Calculated properties

Calculations on the neutral $\mathrm{V_{Sc}}$ defect (site 1 of 2) in AlN$_{4}$Sc$_{3}$ in No. 12 (32-atom cell) with DFT-PBE yield an average outward displacement of the defect's nearest neighbors of 0.117 angstrom and a maximum host-atom displacement of 0.134 angstrom.
Calculations on the neutral $\mathrm{V_{Mo}}$ defect (next to 3 S and 3 Se) in Mo$_{2}$SSe$_{3}$ in No. 156 (24-atom cell) with r²SCAN+D3(BJ) yield an average outward displacement of the defect's nearest neighbors of -0.002 angstrom and a maximum host-atom displacement of 0.129 angstrom.
Calculations on a neutral O vacancy (site 3 of 5) in TaNbO5 in Pm (28-atom cell) with DFT-PBE yield an average outward displacement of the defect's nearest neighbors of 0.013 angstrom and a maximum host-atom displacement of 0.211 angstrom.
Calculations on the neutral $\mathrm{V_{Al}}$ defect (next to 1 As and 3 Sb) in Al$_{2}$As$_{3}$In$_{4}$Sb$_{3}$ in No. 156 (36-atom cell) with DFT-PBEsol yield an average outward displacement of the defect's nearest neighbors of -0.345 angstrom and a maximum host-atom displacement of 0.476 angstrom.
Calculations on the neutral $\mathrm{V_{C}}$ defect (3-fold site) in C$_{3}$GeSi$_{3}$Sn in No. 25 (32-atom cell) with DFT-PBE yield an average outward displacement of the defect's nearest neighbors of 0.059 angstrom and a maximum host-atom displacement of 0.247 angstrom.
With DFT-PBE, we obtain for a neutral Al vacancy in InAlO3 in P63/mmc (30-atom cell) an average outward displacement of the defect's nearest neighbors of 0.210 angstrom and a maximum host-atom displacement of 0.256 angstrom.
Calculations on the neutral $\mathrm{Hf_{Ti}}$ defect in HfO$_{4}$Ti in No. 11 (24-atom cell) with DFT-PBEsol yield an average outward displacement of the defect's nearest neighbors of 0.085 angstrom and a maximum host-atom displacement of 0.451 angstrom.
With DFT-PBEsol, we obtain for a neutral Mg vacancy in MgVCrO4 in Imma (28-atom cell) an average outward displacement of the defect's nearest neighbors of 0.080 angstrom and a maximum host-atom displacement of 0.089 angstrom.
Calculations on the neutral $\mathrm{V_{N}}$ defect in CHfNNb in No. 160 (28-atom cell) with DFT-r2SCAN yield an average outward displacement of the defect's nearest neighbors of 0.057 angstrom and a maximum host-atom displacement of 0.077 angstrom.
Calculations on the neutral $\mathrm{V_{S}}$ defect in Cd$_{3}$S$_{4}$Zn in No. 111 (under -0.5% of biaxial strain in the (001) plane, 32-atom cell) with DFT-PBEsol yield an average outward displacement of the defect's nearest neighbors of -0.260 angstrom and a maximum host-atom displacement of 0.569 angstrom.
Calculations on the neutral $\mathrm{V_{C}}$ defect in CNZr$_{3}$ in No. 155 (30-atom cell) with DFT-PBEsol yield an average outward displacement of the defect's nearest neighbors of 0.051 angstrom and a maximum host-atom displacement of 0.094 angstrom.
Calculations on the neutral $\mathrm{V_{N}}$ defect (next to 4 B) in Al$_{2}$B$_{3}$N$_{4}$P in No. 8 (30-atom cell) with DFT-PBEsol yield an average outward displacement of the defect's nearest neighbors of 0.223 angstrom and a maximum host-atom displacement of 0.340 angstrom.
With rev-vdW-DF2, we obtain for the neutral $\mathrm{V_{Sc}}$ defect in Ge$_{2}$SbScTe$_{5}$ in No. 156 (36-atom cell) an average outward displacement of the defect's nearest neighbors of -0.051 angstrom and a maximum host-atom displacement of 0.692 angstrom.
With DFT-PBEsol, we obtain for the neutral $\mathrm{V_{Li}}$ defect in rock-salt FLi (54-atom cell) an average outward displacement of the defect's nearest neighbors of 0.101 angstrom and a maximum host-atom displacement of 0.102 angstrom.
With DFT-PBE, we obtain for a neutral S vacancy in galena (PbS) in Fm-3m (32-atom cell) an average outward displacement of the defect's nearest neighbors of -0.055 angstrom and a maximum host-atom displacement of 0.055 angstrom.
With DFT-r2SCAN, we obtain for the neutral $\mathrm{V_{Al}}$ defect (next to 1 As and 3 P) in Al$_{2}$AsP in No. 160 (28-atom cell) an average outward displacement of the defect's nearest neighbors of 0.060 angstrom and a maximum host-atom displacement of 0.185 angstrom.
With DFT-PBEsol, we obtain for the neutral $\mathrm{V_{Y}}$ defect in O$_{3}$ScY in No. 161 (30-atom cell) an average outward displacement of the defect's nearest neighbors of 0.327 angstrom and a maximum host-atom displacement of 0.390 angstrom.
With DFT-r2SCAN, we obtain for the neutral $\mathrm{Sn_{Ge}}$ defect (site 1 of 3) in GeSn in No. 156 (24-atom cell) an average outward displacement of the defect's nearest neighbors of 0.115 angstrom and a maximum host-atom displacement of 0.185 angstrom.
With DFT-PBEsol, we obtain for the neutral $\mathrm{V_{Ta}}$ defect in N$_{2}$TaW in No. 44 (32-atom cell) an average outward displacement of the defect's nearest neighbors of 0.049 angstrom and a maximum host-atom displacement of 0.087 angstrom.
Calculations on the neutral $\mathrm{V_{Pb}}$ defect (site 1 of 2) in C$_{2}$PbSi in No. 156 (32-atom cell) with DFT-PBEsol yield an average outward displacement of the defect's nearest neighbors of -1.414 angstrom and a maximum host-atom displacement of 2.665 angstrom.
With DFT-PBEsol, we obtain for the neutral $\mathrm{V_{O}}$ defect in bixbyite O$_{3}$Sc$_{2}$ (40-atom cell) an average outward displacement of the defect's nearest neighbors of 0.039 angstrom and a maximum host-atom displacement of 0.068 angstrom.
Calculations on a neutral Ta vacancy in TaNbC2 in R-3m (28-atom cell) with DFT-PBE yield an average outward displacement of the defect's nearest neighbors of 0.049 angstrom and a maximum host-atom displacement of 0.118 angstrom.
With DFT-r2SCAN, we obtain for the neutral $\mathrm{V_{Si}}$ defect in Ge$_{2}$N$_{4}$Si in No. 122 (28-atom cell) an average outward displacement of the defect's nearest neighbors of 0.090 angstrom and a maximum host-atom displacement of 0.135 angstrom.
With PBE+D3(BJ), we obtain for the neutral $\mathrm{V_{Mo}}$ defect (next to 3 Se and 3 Te) in Mo$_{2}$SSe$_{2}$Te in No. 156 (under +1.6% of biaxial strain in the (0001) plane, 24-atom cell) an average outward displacement of the defect's nearest neighbors of -0.085 angstrom and a maximum host-atom displacement of 0.136 angstrom.